DFT results

lattice diffusion of Cl in Rh
functional: r2SCAN+rVV10
remark: the same calculation in r2SCAN missed its lab check
substitutional chlorine energy relative to the most stable chlorine state there: 0.00 eV
energy of substitutional Cl paired with an Rh-site vacancy, relative to the lowest-energy Cl state there: 0.60 eV

Cl diffusion along the Σ13 (510)[001] symmetric tilt grain boundary in fcc Cu
functional: GGA-PBEsol
remark: the same calculation in r2SCAN missed its lab check
substitutional chlorine energy relative to the most stable chlorine state there: 0.23 eV
energy of substitutional Cl paired with an Cu-site vacancy, relative to the lowest-energy Cl state there: 0.00 eV
excess energy of interstitial or interstitialcy Cl over the most favorable Cl state there: 0.36 eV

lattice diffusion of Cl in Ir
functional: rev-vdW-DF2
remark: the same calculation in r2SCAN missed its lab check
substitutional chlorine energy relative to the most stable chlorine state there: 0.00 eV
energy of substitutional Cl paired with an Ir-site vacancy, relative to the lowest-energy Cl state there: 0.11 eV